Calculated properties

- TiN(111), with a full layer of NH in the places of the next N versus amorphous SiO2 with 4.1 OH per nm², initial uptake of (cyclopentadienyl)tris(dimethylamido)hafnium with no inhibitor, precursor supplied at 10 Pa: transition-state theory on rev-vdW-DF2//r2SCAN+rVV10 (no better than guessing on published processes) (remark: this method missed its lab check on sticking probabilities; first steps on ideal surfaces, not a film's selectivity; one patch of a glass that a learned potential made; the slab has a lower form; this approach missed its lab check on selectivity; uptake on NH-covered TiN may be too high) log10 uptake-rate selectivity of NH-covered TiN over SiO2 at 150 °C -22.4, log10 uptake-rate selectivity of NH-covered TiN over SiO2 at 250 °C -19.9, log10 uptake-rate selectivity of NH-covered TiN over SiO2 at 350 °C -18.2